First-principles data

## ordered Ga0.5Sc0.5N in P3m1, no. 156, lattice parameters set to GaAlN2 values
PBE results
lowest zone-center optical phonon frequency (negative if imaginary): 116.8 1/cm

## Cu3NbS2Te2 in Cmm2
PET-OMat-S (machine-learned potential) results
lowest zone-center optical phonon frequency (negative if imaginary): 38.49 1/cm